Simulation summary

crystal; symmetry; method; result
NiIrCu2; P4mm, no. 99; r2SCAN meta-GGA; magnetic moment per atom 0.35 μB per atom
Ca2Pd5In; I4/mmm, no. 139; r2SCAN meta-GGA; "Ca–Pd nearest-neighbor distance 2.88 Å; Pd–In nearest-neighbor distance 2.88 Å; nearest-neighbour Pd–Pd distance 2.88 Å"
Sc2MgAg; P4/mmm, no. 123; r2SCAN meta-GGA; "Sc 3d electron count per atom (filled states) 2.0; mean energy of the filled scandium 3d states measured from the Fermi level -1.28 eV; Ag 4d electron count per atom (filled states) 9.7; mean energy of the filled silver 4d states measured from the Fermi level -5.34 eV"
Cu2MgSiSe2S2; C2, no. 5; r2SCAN shifted to the HSE06 gap; "calculated absorption onset energy minus bandgap 0.09 eV; direct-transition absorption onset at α = 10 × 10⁴ cm⁻¹ 3.43 eV; absorption coefficient at 589 nm from direct transitions 0.00 per μm; η_max of an ideal 0.5 μm thick solar cell (direct transitions only) 10.4 %"
ScRuSn4; I4/mcm, no. 140; r2SCAN meta-GGA; "CIELAB lightness 79; a* coordinate in CIELAB color space -1; CIELAB b* 1; C*_ab 2"
IrZnSn4; C2/m, no. 12; r2SCAN meta-GGA; "interband ε_2 at 3 eV 24; interband ε_2 at 5 eV 8.5"
Fr2AmTe3O12; R-3m, no. 166; r2SCAN meta-GGA; highest spin moment in any atom-centred sphere 4.57 μB
Na2CuPS4; I-4, no. 82; r2SCAN shifted to the HSE06 gap; "ordinary index n_o at 589 nm (E ⊥ c) 2.35; refractive index along the c axis at 589 nm 2.25"
Ta2RuB2; P4/mnc, no. 128; r2SCAN meta-GGA; E_form -0.73 eV per atom
VRhPdZn; P4mm, no. 99; r2SCAN meta-GGA; "plasma energy 3.13 eV; root-mean-square Fermi velocity 3.47 ×10⁵ m/s; bulk resistivity × electron mean free path 18.3 ×10⁻¹⁶ Ω m²; smallest principal plasma frequency 2.95 eV; maximum plasma frequency 3.22 eV; ρ × λ (best axis) 16.9 ×10⁻¹⁶ Ω m²"
C10H13Cl3N4Ni; Cc, no. 9; r2SCAN+rVV10; "mean atoms-in-molecules (AIM) basin volume for Ni 12.3 Å^3; mean atoms-in-molecules (AIM) basin volume for C 10.0 Å^3; mean atoms-in-molecules (AIM) basin volume for N 14.7 Å^3; mean atoms-in-molecules (AIM) basin volume for H 5.1 Å^3; mean atoms-in-molecules (AIM) basin volume for Cl 32.6 Å^3"
Ba6PtAu2P; R3, no. 146; r2SCAN meta-GGA; density of states at the Fermi level with spin-orbit coupling 0.87 per eV per atom